WC predicts that ThPSe [P4/nmm] (remark: doubtful: the cells may differ in a second way, such as a distortion that only some of them made, so their differences needn't come from the stated change) has a DOS within ~0.4 eV of E_F of 0.298 states/eV per atom.

r2SCAN gives Y2MnNiCo2 [Pmma] (1/1 superlattice) (remark: doubtful: it includes the strain energy of another functional's geometry) a formation energy per atom of -0.11 eV atom⁻¹.

PET-OMat-S (machine-learned potential) predicts that an ultrathin sheet of WSeTe (remark: doubtful: it includes the strain energy of another functional's geometry) has a formation energy per atom of -0.28 eV atom⁻¹.

PBE+D3 predicts that an ultrathin sheet of CdBr2 (double layer, interlayer rotation 180°, Br over a subsurface Br site) has a bilayer E_bind per unit area of 0.184 J/m^2.